Q: What does MACE-MPA-0 (machine-learned potential) give for neutral Ni on the Co site (Ni_Co) (next to 7 Co and 5 Ni) in hexagonal Ni3Co4 (space group P63/m, hexagonal) (28-atom cell, Ni-rich)?
A: The E_form is -0.01 eV.

Q: What does HSE06 hybrid DFT give for a neutral Ba interstitial (Ba_i) in hexagonal Cu3Pd2Ba (space group P6/mmm, hexagonal) (36-atom cell, from the pure elements) (remark: doubtful: it includes the strain energy of another functional's geometry)?
A: The E_form is 2.56 eV.

Task: estimate the r2SCAN meta-GGA result for a neutral N monovacancy (V_N) (site 3 of 4) in trigonal Ga3N2As (space group P3m1, trigonal) (36-atom cell, from the pure elements).
Answer: E_form 3.05 eV

Task: estimate the GGA-PBEsol result for a neutral Ga vacancy in BaZn3Ga4 (space group P4/mmm) (32-atom cell, from the pure elements).
Answer: E_form 1.30 eV

Q: What does BEEF-vdW give for a neutral Sn-on-Zr antisite in Hf2Zr2SnS10 (space group P-1) (30-atom cell, from the pure elements) (remark: doubtful: it includes the strain energy of another functional's geometry)?
A: The E_form is 3.81 eV.

Q: What does HSE06 hybrid DFT give for a neutral Kr interstitial defect (Kr_i) in cubic In2Sc6N (space group Fm-3m, cubic) (36-atom cell, from the pure elements) (remark: doubtful: it includes the strain energy of another functional's geometry)?
A: The E_form is 6.35 eV.

Q: What does HSE06 hybrid DFT give for neutral Te on the In site (Te_In) in orthorhombic InNi2Te (space group Pbcm, orthorhombic) (32-atom cell, from the pure elements) (remark: doubtful: it includes the strain energy of another functional's geometry)?
A: The E_form is -0.42 eV.

Task: estimate the GGA-PBEsol result for a neutral O vacancy (site 6 of 6) in CuGaSn3O8 (space group Cm) (26-atom cell, from the pure elements).
Answer: E_form 3.66 eV

Q: What does GGA-PBEsol give for a neutral Ir vacancy (site 1 of 3) in Ir5GaAl4 (space group P4/mmm) (40-atom cell, from the pure elements)?
A: The E_form is 1.43 eV.

Task: estimate the GGA-PBEsol result for a neutral Cd monovacancy (V_Cd) (site 1 of 4) in orthorhombic Cd8STe7 (space group Amm2, orthorhombic) (32-atom cell, from the pure elements) (remark: doubtful).
Answer: E_form 2.41 eV

Q: What does DFT-LDA give for a neutral Mg vacancy in Mg8SiGe3 (space group Pm-3m) (24-atom cell, from the pure elements) (remark: doubtful)?
A: The E_form is 1.85 eV.

Task: estimate the HSE06 hybrid DFT result for a neutral N vacancy (next to 3 Nb and 3 W) in TiNbWN3 (space group P3m1) (24-atom cell, from the pure elements) (remark: doubtful: it includes the strain energy of another functional's geometry).
Answer: E_form 4.02 eV

Q: What does r²SCAN+D3(BJ) give for a neutral Cu interstitial defect (Cu_i) in monoclinic K4HClBr2 (space group P2/m, monoclinic) (32-atom cell, from the pure elements)?
A: The E_form is 2.35 eV.

Q: What does r2SCAN meta-GGA give for a neutral Ga monovacancy (V_Ga) in triclinic GaCuCl2I2 (space group P1, triclinic) (36-atom cell, from the pure elements)?
A: The E_form is 3.84 eV.

Q: What does HSE06 hybrid DFT give for neutral Pd on the Y site (Pd_Y) in tetragonal Pd2YLa (space group P4/mmm, tetragonal) (32-atom cell, from the pure elements) (remark: doubtful: it includes the strain energy of another functional's geometry)?
A: The E_form is 0.50 eV.

Task: estimate the optB88-vdW result for a neutral Sb vacancy (4-fold site) in LaIrRhSb2 (space group P4/nmm) (30-atom cell, from the pure elements) (remark: doubtful: it includes the strain energy of another functional's geometry).
Answer: E_form 1.36 eV

Q: What does r2SCAN meta-GGA give for a neutral Mo vacancy in MoCo2Al (space group P4/mmm) (32-atom cell, from the pure elements)?
A: The E_form is 3.34 eV.

Task: estimate the r²SCAN-L result for a neutral Sc monovacancy (V_Sc) (next to 4 Pt and 4 Ru) in trigonal PtRu2Sc3 (space group P-3m1, trigonal) (36-atom cell, from the pure elements) (remark: doubtful: it includes the strain energy of another functional's geometry).
Answer: E_form 4.04 eV

Task: estimate the GGA-PBEsol result for a neutral W monovacancy (V_W) in tetragonal Ru3WSi2 (space group P4/mmm, tetragonal) (24-atom cell, from the pure elements) (remark: doubtful).
Answer: E_form 3.14 eV

Task: estimate the GGA-PBEsol result for a neutral P monovacancy (V_P) (site 2 of 5) in orthorhombic Al8P7As (space group Amm2, orthorhombic) (32-atom cell, from the pure elements).
Answer: E_form 4.10 eV

Task: estimate the r2SCAN meta-GGA result for a neutral Ir monovacancy (V_Ir) (next to 1 Co, 8 Ir and 3 Ni) in monoclinic NiCoIr6 (space group C2/m, monoclinic) (32-atom cell, from the pure elements).
Answer: E_form 1.98 eV

Task: estimate the GGA-PBEsol result for a neutral Nb monovacancy (V_Nb) (site 2 of 3) in monoclinic TiNb3Hf3C7 (space group Cm, monoclinic) (42-atom cell, from the pure elements).
Answer: E_form 6.62 eV

Q: What does GGA-PBEsol give for a neutral Ni-on-Al antisite (10-fold site) in MgNi4Al8 (space group C2/m) (26-atom cell, from the pure elements)?
A: The E_form is -0.38 eV.

Q: What does PET-OMat-S (machine-learned potential) give for neutral Sn on the Sb site (Sn_Sb) in monoclinic SnAg2SbTe4 (space group P2/m, monoclinic) (32-atom cell, from the pure elements)?
A: The E_form is -0.39 eV.

Task: estimate the GGA-PBEsol result for neutral Cu on the Pt site (Cu_Pt) (next to 8 Al, 1 Cu and 2 Pt) in triclinic Al9Cu2Pt4 (space group P-1, triclinic) (30-atom cell, from the pure elements).
Answer: E_form 2.01 eV

Q: What does r2SCAN meta-GGA give for a neutral W vacancy in W2Ir9Pt (space group P4/mmm) (48-atom cell, from the pure elements)?
A: The E_form is 3.17 eV.

Task: estimate the MACE-MPA-0 (machine-learned potential) result for a neutral Cs monovacancy (V_Cs) in tetragonal Cs2SeF2Cl4 (space group I4/mmm, tetragonal) (36-atom cell, from the pure elements).
Answer: E_form 4.29 eV

Q: What does r2SCAN meta-GGA give for a neutral As-on-In antisite in InGa3PAs3 (space group Pmm2) (32-atom cell, from the pure elements)?
A: The E_form is 2.24 eV.

Task: estimate the r2SCAN meta-GGA result for a neutral Sb monovacancy (V_Sb) in cubic InAuSb (space group F-43m, cubic) (48-atom cell, from the pure elements) (remark: doubtful).
Answer: E_form -0.60 eV

Task: estimate the HSE06 hybrid DFT result for neutral Ta on the Ir site (Ta_Ir) in orthorhombic IrTaSi (space group Pnma, orthorhombic) (24-atom cell, from the pure elements) (remark: doubtful: it includes the strain energy of another functional's geometry).
Answer: E_form 2.40 eV

Q: What does MACE-MPA-0 (machine-learned potential) give for a neutral Se monovacancy (V_Se) (site 2 of 5) in trigonal W3TaSe5Te3 (space group P3m1, trigonal) (48-atom cell, from the pure elements) (remark: doubtful: it includes the strain energy of another functional's geometry)?
A: The E_form is 2.82 eV.

Q: What does DFT-LDA give for a neutral Au interstitial (Au_i) in trigonal ZnAg7Au3 (space group P3, trigonal) (33-atom cell, from the pure elements) (remark: doubtful: it includes the strain energy of another functional's geometry)?
A: The E_form is -1.39 eV.